[r²SCAN] (10-10) intermetallic DyAgSn surface (P6_3mc), 4.1 Å film: surface energy = 1.11 J/m²
[BEEF-vdW] titanium vanadium indium carbide (TiVInC) (P6_3mc), (11-20) facet, 7.6 Å film (remark: doubtful: it includes the strain energy of another functional's geometry): surface energy = 2.13 J/m²
[MACE-MPA-0 (machine-learned potential)] tungsten molybdenum carbide (WMoC) (P-3m1), (10-10) facet, 5.3 Å film: surface energy = 3.07 J/m²
[HSE06] Ti2Cr2C3 (C2/m), (001) surface, 4.8 Å film (remark: doubtful: it includes the strain energy of another functional's geometry): surface energy = 2.44 J/m²
[PBEsol+D3(BJ)-ATM] uranium copper phosphide (UCu2P2) (P-3m1), (11-20) facet, 7.7 Å film (remark: doubtful: it includes the strain energy of another functional's geometry): surface energy = 1.95 J/m²
[vdW-DF2] (110) intermetallic V2WRh surface (P4/mmm), 6.4 Å film (remark: doubtful: it includes the strain energy of another functional's geometry): surface energy = 2.08 J/m²
[HSE06] (110) In2NAs surface (Pmc2_1), 13.5 Å film (remark: doubtful: it includes the strain energy of another functional's geometry): surface energy = 0.48 J/m²
[MACE-MPA-0 (machine-learned potential)] (110) La3NOS2 surface (C2/m), 7.8 Å film: surface energy = 0.99 J/m²
[r2SCAN+D3(BJ)+SOC] La4YIn5 (P4/mmm), (110) surface, 10.8 Å film (remark: doubtful: it includes the strain energy of another functional's geometry): surface energy = 1.00 J/m²
[WC] indium aluminum phosphide (InAl2P3) (Cc), (010) facet, 5.9 Å film (remark: doubtful: it includes the strain energy of another functional's geometry): surface energy = 0.93 J/m²
[MACE-MPA-0 (machine-learned potential)] palladium nickel phosphide (PdNiP) (P4/nmm), (100) facet, 3.6 Å film: surface energy = 1.05 J/m²
[PBEsol] MgAg2TeSe4 (Imma), (110) surface, 13.9 Å film: surface energy = 0.33 J/m²